| compound | space group | system | theory | theoretical direct gap E_g,dir [eV] |
|---|---|---|---|---|
| tetragonal Ba3ZnN2O | P4/mmm | - | HISS | 1.620 |
| CdSbP | C2 | (100) surface, 8.8 Å film | HSE06 | 1.206 |
| orthorhombic ordered Mg0.4Zn0.6S0.8Se0.2 | Imm2 | - | HSE06 | 3.329 |
| monoclinic CoTeBr | C2/m | 2D slab, 5 monolayers | r2SCAN+rVV10 | 0.921 |